Crystal  Symmetry  System  Theory  Result
gallium aluminum indium antimonide (Ga2AlInSb4)  Pmm2  -  PBEsol+D3  calculated band gap 0.00 eV
LaOBiTe2  P4/nmm  -  HSE03  calculated band gap 0.83 eV
Co-Ag-In-Al compound Co2Ag2In3Al3  Pm  -4.5% (001) biaxial strain  PBEsol  lattice constant a 5.043 Å; lattice constant b 3.986 Å; lattice constant c 8.414 Å; density 7.455 g/cm³; mean distance to the nearest neighbour 2.482 Å; shortest distance from Al to its first shell of neighbours 2.372 Å
Cd2SSe  R3m  -  PBEsol  lowest optical phonon at the zone centre (negative if imaginary) 37.36 cm⁻¹